r²SCAN+rVV10 run on As2BaSe6Te2 (P-1, No. 2) finished: effective mass of electrons = 0.68 mₑ
r²SCAN+rVV10 run on Br6PaSc (C2/m, No. 12) finished: effective mass of electrons = 1.10 mₑ
DFT (r2SCAN) run on Pb4Zr2Ta2O13 (P1) finished: effective mass of electrons = 0.41 mₑ
r²SCAN+U run on GaMnO5Sr2 (Fmmm, No. 69) finished: effective mass of electrons = 0.58 mₑ
DFT (r2SCAN) run on johachidolite AlB3CaO7 finished: effective mass of electrons = 0.97 mₑ
DFT (r2SCAN) run on S7Sn2Sr3 (Pbam, No. 55) finished: effective mass of electrons = 0.22 mₑ
r²SCAN+rVV10 run on C7H5ClN4 (P-1, No. 2) finished: effective mass of electrons = 6.40 mₑ
r²SCAN+U+rVV10 run on RbSrVBr6 (P-31c) finished: effective mass of electrons = 9.30 mₑ
DFT (r2SCAN) run on B2Ba2O6Zn (C2/m, No. 12) finished: effective mass of electrons = 0.51 mₑ
r²SCAN+rVV10 run on Br2Cl4ReTl2 (I4/mmm, No. 139) finished: effective mass of electrons = 2.00 mₑ
r²SCAN+rVV10 run on CeLiSeTe (R3m, No. 160) finished: effective mass of electrons = 2.70 mₑ
r²SCAN+U+rVV10 run on H2I3Ti (P63/mmc, No. 194) finished: effective mass of electrons = 5.00 mₑ
r²SCAN+rVV10 run on CdRbScSe3 (P21/m, No. 11) finished: effective mass of electrons = 0.96 mₑ
DFT (r2SCAN) run on O6PbRa2Th (R-3, No. 148) finished: effective mass of electrons = 0.54 mₑ
r²SCAN+rVV10 run on Ba2Li3S6U (C2/m, No. 12) finished: effective mass of electrons = 12.00 mₑ
DFT (r2SCAN) run on BrCaHO (P63mc, No. 186) finished: effective mass of electrons = 0.38 mₑ
DFT (r2SCAN) run on NaLi4AuO4 (C2/m) finished: effective mass of electrons = 1.20 mₑ
DFT (r2SCAN) run on Mg3O6W (P21/c, No. 14) finished: effective mass of electrons = 1.80 mₑ
r²SCAN+rVV10 run on Rb3AgPu2S6 (C2/m) finished: effective mass of electrons = 19.00 mₑ
r²SCAN+rVV10 run on ordered Mg0.5Cd0.5Se (I-42d, No. 122) finished: effective mass of electrons = 0.18 mₑ
r²SCAN+rVV10 run on F5SbTl2 (Cmcm, No. 63) finished: effective mass of electrons = 0.54 mₑ
r²SCAN+rVV10 run on BiK4La3S8 (R-3m, No. 166) finished: effective mass of electrons = 0.84 mₑ
r²SCAN+rVV10 run on C13H19N3O2 (P21, No. 4) finished: effective mass of electrons = 22.00 mₑ
r²SCAN+rVV10 run on Cl6Fr2Ru (Fm-3m, No. 225) finished: effective mass of electrons = 14.00 mₑ
r²SCAN+U run on orthorhombic CrDyO3 finished: effective mass of electrons = 1.30 mₑ
DFT (r2SCAN) run on CuF6Ti (I4/mmm, No. 139) finished: effective mass of electrons = 1.40 mₑ
r²SCAN+rVV10 run on CsRbMgBr4 (P21/m) finished: effective mass of electrons = 0.36 mₑ
r²SCAN+rVV10 run on BaBr6CdHg (P312, No. 149) finished: effective mass of electrons = 0.53 mₑ
DFT (r2SCAN) run on Li2S6Sc2Ti (C2/m, No. 12) finished: effective mass of electrons = 1.00 mₑ
r²SCAN+rVV10 run on AsIn3P2 (Cc, No. 9) finished: effective mass of electrons = 0.06 mₑ
r²SCAN+U run on Y2MnFeO6 (P21/c) finished: effective mass of electrons = 1.50 mₑ
DFT (r2SCAN) run on Ba3N6SrTc2 (P-3m1, No. 164) finished: effective mass of electrons = 2.40 mₑ